{"formula": "AlN", "sg": "Fm-3m", "case": "(001) surface, 8.1 Å film", "experimental value": "AlN (wurtzite, P63mc): electron affinity = 1.9 eV (298 K)", "xc": "DFT (PBE)", "EA [eV]": 1.6}
{"formula": "InAl₅P₃As₃", "sg": "Cm, no. 8", "xc": "DFT (PBEsol)", "remark": "doubtful", "electron effective mass [mₑ]": 0.32}
{"formula": "Ga₃InPAs₃", "sg": "Pm, no. 6", "xc": "DFT (PBEsol)", "volume per atom [Å^3/atom]": 23}
{"formula": "AlGaZnO₄", "sg": "Imma, no. 74", "xc": "DFT (r2SCAN)", "a [angstrom]": 5.760, "b lattice parameter [angstrom]": 5.835, "cell length c [angstrom]": 8.220}
{"formula": "SbAs₇", "sg": "Pm, no. 6", "case": "neutral As-site vacancy (V_{As}) (site 4 of 7), supercell of 64 atoms, under antimony-rich conditions", "xc": "r²SCAN+D3(BJ)", "remark": "doubtful: it includes the strain energy of another functional's geometry", "defect formation enthalpy ΔHf [eV]": 1.3}
{"formula": "In₂CaSi₂", "sg": "P4mm, no. 99", "xc": "TPSS", "remark": "doubtful: it includes the strain energy of another functional's geometry", "formation energy from the elements [eV/atom]": 0.1}
{"formula": "Ni₂CoSi₆ (100) surface", "sg": "I4/mmm, no. 139", "case": "3.8-Å-thick slab", "xc": "DFT (PBE)", "workfunction [eV]": 4.5}
{"formula": "GaIn₅As₂N₄", "sg": "Cm, no. 8", "xc": "DFT (r2SCAN)", "remark": "doubtful: it includes the strain energy of another functional's geometry", "enthalpy of mixing ΔH_mix from the Cm end members In₅GaAs₆ and In₅GaN₆ [meV atom⁻¹]": 125.3}
{"formula": "MoTiN", "sg": "I4₁md, no. 109", "xc": "DFT (PBE)", "remark": "doubtful: it includes the strain energy of another functional's geometry", "formation energy from the elements [eV/atom]": -0.8}
{"formula": "Si₂CO₆", "sg": "C2, no. 5", "xc": "MACE-MPA-0 (machine-learned potential)", "G_VRH [GPa]": 68.38, "VRH-averaged elastic modulus E [GPa]": 163.6}
{"formula": "SnMg₄SiO₈", "sg": "F4̄3m, no. 216", "xc": "rigid-ion Morse (force field)", "G_VRH [GPa]": 57.56, "VRH-averaged elastic modulus E [GPa]": 153.0, "maximum phonon frequency at Γ (simulation cell) [1/cm]": 894.0, "enthalpy of mixing ΔH_mix from the Fd3̄m end members Mg₂SnO₄ and Mg₂SiO₄ [meV atom⁻¹]": 29.05, "Poisson's ratio (Voigt–Reuss–Hill average)": 0.329, "longitudinal acoustic velocity (polycrystalline average) [km/s]": 7.429}
{"formula": "H₂FeSO₅", "sg": "C2/c, no. 15", "case": "neutral O-site vacancy (V_{O}) (3-fold site), periodic cell with 36 atoms", "xc": "PBE0", "calculated gap between the highest occupied and lowest unoccupied levels [eV]": 3.806, "net μ_spin per cell [Bohr magnetons]": 16, "largest on-site spin moment [Bohr magnetons]": 3.696}
{"formula": "VGe2Sb", "sg": "R3m", "case": "(11-20) surface, 5.4 Å film", "xc": "DFT (PBEsol)", "density of states within about 0.2 eV of the Fermi energy [states/eV per atom]": 0.506}
{"formula": "BN", "sg": "Fmm2, no. 42", "case": "two-dimensional (2D) nanosheet, 3-layer", "xc": "HSE06@PBE", "valence band maximum below the vacuum level [eV]": 6.5}
{"formula": "Co₂Fe (001) surface", "sg": "I4/mmm, no. 139", "case": "15.9-Å-thick slab", "xc": "DFT (PBEsol)", "workfunction [eV]": 4.7}
{"formula": "TaW3N4", "sg": "C2", "xc": "LAK", "density of states within about 0.4 eV of the Fermi energy [states/eV per atom]": 0.456}
{"formula": "Fe3CoPdNi", "sg": "Amm2", "xc": "AM05", "density of states within about 0.4 eV of the Fermi energy [states/eV per atom]": 0.959, "near-EF spin polarization [%]": -57.18, "largest on-site spin moment [Bohr magnetons]": 2.812}
{"formula": "FeZr₃Sc₃Te₂", "sg": "Amm2, no. 38", "xc": "DFT (r2SCAN)", "remark": "doubtful: it includes the strain energy of another functional's geometry", "formation energy from the elements [eV/atom]": -0.6}
{"formula": "AgCuBr₂", "sg": "P4̄m2, no. 115", "case": "neutral Br-site vacancy (V_{Br}), 32-atom supercell, elemental reference states", "xc": "r²SCAN+D3(BJ)-ATM", "defect formation enthalpy ΔHf [eV]": 2.3}
{"formula": "Zn₂MgO₃ (112̄0) surface", "sg": "P3m1, no. 156", "case": "8.2-Å-thick slab", "xc": "PBE+D3(BJ)", "valence band maximum below the vacuum level [eV]": 5.6}
{"formula": "rhombohedral Al₄C₃", "case": "Al-site Ge (Ge_{Al}) (site 1 of 2), substitution level 1/16", "xc": "PET-OMat-S (machine-learned potential)", "substitution energy E_sub [eV]": 1.7}
{"formula": "Al₂Ga₂InSb₅", "sg": "R3m, no. 160", "xc": "PET-OMAD-S (machine-learned potential)", "remark": "without LO-TO splitting", "top zone-centre optical mode [1/cm]": 319}
{"formula": "MoW₂S₄Se₂", "case": "W-site Fe (Fe_{W}) (next to 6 S) in a sheet, doped with 25% iron", "xc": "AM05", "net μ_spin per cell [Bohr magnetons]": 2, "largest on-site spin moment [Bohr magnetons]": 1.809}
{"formula": "Cr", "case": "(001)-cut slab, thickness ≈ 10 Å, Mn substituted for the outermost Cr", "xc": "DFT (LDA)", "remark": "doubtful", "net spin moment [μB per atom]": 0.8}
{"formula": "half-Heusler PtTiGe (110) surface", "case": "4.2-Å-thick slab", "xc": "DFT (LDA)", "EA [eV]": 4.5}
{"formula": "NiAs-type MgTe", "sg": "P63/mmc", "experimental value": "MgTe (phase not stated): formation enthalpy = -50 kcal/mol, or -1.08 eV/atom (298 K)", "xc": "DFT (LDA)", "formation energy from the elements [eV/atom]": -0.8}
{"formula": "Ni₂PtCoFe₄", "sg": "P4/mmm, no. 123", "case": "Ni-site Ga (Ga_{Ni}) (next to 8 Fe and 4 Pt), substitution level 1/8", "xc": "SevenNet-0 (machine-learned potential)", "substitution energy E_sub [eV]": -0.6}
{"formula": "CaPtO3", "sg": "Cmcm", "case": "neutral Pt vacancy, 30-atom cell, from the pure elements", "xc": "DFT (PBE)", "defect formation enthalpy ΔHf [eV]": 3.7}
{"formula": "PtCoGe₂", "sg": "Pmn2₁, no. 31", "xc": "MACE-MPA-0 (machine-learned potential)", "remark": "without LO-TO splitting", "top zone-centre optical mode [1/cm]": 261}
{"formula": "MgO", "sg": "Fm-3m", "case": "(110) surface, 6.0 Å film", "experimental value": "MgO (Fm-3m): electron affinity = 1.2 eV", "xc": "DFT (PBE)", "EA [eV]": 2.8}
{"formula": "Ge₂N₂O (010) surface", "sg": "Cmc2₁, no. 36", "case": "5.8-Å-thick slab", "xc": "HSE06@PBE", "EA [eV]": 4.7}
{"formula": "HfTiZr2O8", "sg": "P-42m", "case": "neutral Zr vacancy, 24-atom cell", "xc": "DFT (PBE)", "avg. 1NN radial relaxation around the defect (+ outward, − inward) [angstrom]": 0.219, "maximum atomic displacement in the host lattice [angstrom]": 0.283}